crystal & space group & case & theory & remark & result \\
\hline
Ag$_{2}$MgSnSTe$_{3}$ & No. 9 & on the lattice of Ag2CdSnSTe3 & r2SCAN & - & Voigt–Reuss–Hill shear modulus 13.42 GPa; isotropic Young's modulus in the Voigt–Reuss–Hill (VRH) scheme 36.09 GPa; Poisson's ratio (Hill) 0.345; longitudinal wave speed c$_{L}$ in a polycrystal 3.328 km/s; transverse sound velocity v$_{t}$ of the polycrystalline aggregate 1.618 km/s \\
SrPtAl & P213 & - & PET-OMat-S (machine-learned potential) & - & Voigt–Reuss–Hill shear modulus 15.13 GPa; isotropic Young's modulus in the Voigt–Reuss–Hill (VRH) scheme 41.76 GPa; elastic constant C$_{11}$ 75.04 GPa; elastic constant C$_{12}$ 49.95 GPa; elastic constant C$_{44}$ 17.14 GPa; Poisson's ratio (Hill) 0.381 \\
Al$_{4}$P$_{3}$Bi & No. 121 & - & PBEsol & - & Voigt–Reuss–Hill shear modulus 38.60 GPa; isotropic Young's modulus in the Voigt–Reuss–Hill (VRH) scheme 98.48 GPa; elastic constant C$_{11}$ 108.8 GPa; elastic constant C$_{12}$ 55.20 GPa; elastic constant C$_{13}$ 56.00 GPa \\
In$_{3}$BiTe$_{2}$ (indium bismuth telluride) & No. 139 & - & MACE-MPA-0 (machine-learned potential) & - & Voigt–Reuss–Hill shear modulus 14.87 GPa; isotropic Young's modulus in the Voigt–Reuss–Hill (VRH) scheme 39.46 GPa; elastic constant C$_{11}$ 55.02 GPa; elastic constant C$_{12}$ 38.32 GPa; elastic constant C$_{13}$ 18.95 GPa; elastic constant C$_{33}$ 78.41 GPa \\
SnPtS$_{4}$ (tin platinum sulfide) & No. 156 & - & PET-OMAD-S+D3(BJ) (machine-learned potential) & doubtful: it relaxed to a cell whose proportions differ from the given one's by over 8% & Voigt–Reuss–Hill shear modulus 31.22 GPa; isotropic Young's modulus in the Voigt–Reuss–Hill (VRH) scheme 79.93 GPa; elastic constant C$_{11}$ 155.3 GPa; elastic constant C$_{12}$ 58.49 GPa; elastic constant C$_{13}$ 31.95 GPa; elastic constant C$_{33}$ 60.71 GPa \\
Fe-Co-Cu compound Fe$_{2}$Co$_{9}$Cu & No. 123 & - & PET-OMat-S (machine-learned potential) & - & Voigt–Reuss–Hill shear modulus 75.21 GPa; isotropic Young's modulus in the Voigt–Reuss–Hill (VRH) scheme 198.6 GPa; elastic constant C$_{11}$ 237.2 GPa; elastic constant C$_{12}$ 162.0 GPa; elastic constant C$_{13}$ 155.6 GPa; elastic constant C$_{33}$ 237.0 GPa \\
Mg-Ni-Sn compound MgNi$_{5}$Sn & No. 123 & on the lattice of MgPd5Sn & PET-OMat-S (machine-learned potential) & - & Voigt–Reuss–Hill shear modulus 16.66 GPa; isotropic Young's modulus in the Voigt–Reuss–Hill (VRH) scheme 41.59 GPa; elastic constant C$_{11}$ 43.45 GPa; elastic constant C$_{12}$ 8.30 GPa; elastic constant C$_{13}$ 27.98 GPa; elastic constant C$_{33}$ 48.41 GPa \\
Co-Ag-Ni compound CoAgNi$_{6}$ & No. 10 & - & SevenNet-l3i5 (machine-learned potential) & - & Voigt–Reuss–Hill shear modulus 72.55 GPa; isotropic Young's modulus in the Voigt–Reuss–Hill (VRH) scheme 195.0 GPa; Poisson's ratio (Hill) 0.344; longitudinal wave speed c$_{L}$ in a polycrystal 5.775 km/s; transverse sound velocity v$_{t}$ of the polycrystalline aggregate 2.815 km/s; θ$_{D}$^el 414.0 K \\
MnCoP (manganese cobalt phosphide) & No. 189 & on the lattice of MnRhP & SevenNet-l3i5 (machine-learned potential) & - & Voigt–Reuss–Hill shear modulus 57.82 GPa; isotropic Young's modulus in the Voigt–Reuss–Hill (VRH) scheme 147.4 GPa; elastic constant C$_{11}$ 169.9 GPa; elastic constant C$_{12}$ 51.05 GPa; elastic constant C$_{13}$ 81.26 GPa; elastic constant C$_{33}$ 239.2 GPa \\
V$_{3}$WC$_{4}$ (vanadium tungsten carbide) & No. 123 & - & HSEsol & doubtful & Voigt–Reuss–Hill shear modulus 261.6 GPa; isotropic Young's modulus in the Voigt–Reuss–Hill (VRH) scheme 636.7 GPa; elastic constant C$_{33}$ 782.1 GPa; Poisson's ratio (Hill) 0.217; longitudinal wave speed c$_{L}$ in a polycrystal 9.028 km/s; transverse sound velocity v$_{t}$ of the polycrystalline aggregate 5.427 km/s \\
Hf$_{3}$V$_{3}$GeSi$_{2}$ & No. 189 & - & PET-OMat-S (machine-learned potential) & - & Voigt–Reuss–Hill shear modulus 78.23 GPa; isotropic Young's modulus in the Voigt–Reuss–Hill (VRH) scheme 202.1 GPa; elastic constant C$_{11}$ 252.7 GPa; elastic constant C$_{12}$ 111.0 GPa; elastic constant C$_{13}$ 127.8 GPa; elastic constant C$_{33}$ 219.2 GPa \\
Nb2CuAl3 & R-3m & - & r2SCAN & - & Voigt–Reuss–Hill shear modulus 125.3 GPa; isotropic Young's modulus in the Voigt–Reuss–Hill (VRH) scheme 298.9 GPa; elastic constant C$_{11}$ 323.6 GPa; elastic constant C$_{12}$ 68.75 GPa; elastic constant C$_{13}$ 82.12 GPa; elastic constant C$_{33}$ 348.6 GPa \\
Rb$_{2}$O (rubidium oxide) & No. 225 & on the lattice of K2O & SevenNet-0 (machine-learned potential) & - & Voigt–Reuss–Hill shear modulus 18.32 GPa; isotropic Young's modulus in the Voigt–Reuss–Hill (VRH) scheme 49.07 GPa; elastic constant C$_{11}$ 112.3 GPa; elastic constant C$_{12}$ 20.35 GPa; elastic constant C$_{44}$ 8.78 GPa; Poisson's ratio (Hill) 0.340 \\
InScTl$_{2}$Se$_{4}$ (indium scandium thallium selenide) & No. 10 & - & r2SCAN & - & Voigt–Reuss–Hill shear modulus 23.39 GPa; isotropic Young's modulus in the Voigt–Reuss–Hill (VRH) scheme 60.07 GPa; Poisson's ratio (Hill) 0.284; longitudinal wave speed c$_{L}$ in a polycrystal 3.370 km/s; transverse sound velocity v$_{t}$ of the polycrystalline aggregate 1.851 km/s; θ$_{D}$^el 205.0 K \\
NbWRuNi5 & Pmm2 & - & MACE-MPA-0 (machine-learned potential) & - & Voigt–Reuss–Hill shear modulus 91.92 GPa; isotropic Young's modulus in the Voigt–Reuss–Hill (VRH) scheme 242.9 GPa; Poisson's ratio (Hill) 0.321; longitudinal wave speed c$_{L}$ in a polycrystal 5.639 km/s; transverse sound velocity v$_{t}$ of the polycrystalline aggregate 2.893 km/s; θ$_{D}$^el 413.6 K \\
PbSbAsO6 & P312 & on the lattice of BaSbAsO6 & MACE-MPA-0 (machine-learned potential) & - & Voigt–Reuss–Hill shear modulus 37.25 GPa; isotropic Young's modulus in the Voigt–Reuss–Hill (VRH) scheme 95.11 GPa; elastic constant C$_{11}$ 193.2 GPa; elastic constant C$_{12}$ 83.11 GPa; elastic constant C$_{13}$ 20.90 GPa; elastic constant C$_{33}$ 84.09 GPa \\